First-principles data

compound & space group & theory & Weiss temperature θ$_W$ [K] & highest magnon speed [km s⁻¹] \\
\hline
PtMnLi$_3$O$_6$ & C2, #5 & r2SCAN & 3.8 & 8.0 \\